Simulation summary

β-Si3N4, substitutional Sb impurity at the N site, charge -1, spin 1/2, on the N site with 3 Si at a mean 1.74 Å, about Cs symmetry, nucleus: N with 3 Si at 1.73 to 1.77 Å, 3.09 Å from the atom with the most spin / r2SCAN on HSE06 geometries (remark: this charge is never the stable one) / quadrupolar coupling constant C_Q for nitrogen-14: -2.25 MHz / site spin magnetisation (Voronoi-cell integration): 0.058 electrons
wurtzite AlN [P63mc], Al on N's site, charge -1, spin 1/2, about Cs symmetry, nucleus: N with 4 Al at 1.85 to 1.93 Å, 3.33 Å from the atom with the most spin, mean of 2 alike / HSE (remark: the sign means little, as η is near 1) / quadrupolar coupling constant C_Q for nitrogen-14: -0.51 MHz / η: 0.94
wurtzite GaN [P63mc], interstitial N, charge +1, spin 1, about Cs symmetry, nucleus: N with 4 Ga at 1.90 to 1.96 Å, 2.85 Å from the atom with the most spin, mean of 2 alike / DD-PBE0 on HSE06 geometries (remark: the sign means little, as η is near 1) / quadrupolar coupling constant C_Q for nitrogen-14: -0.53 MHz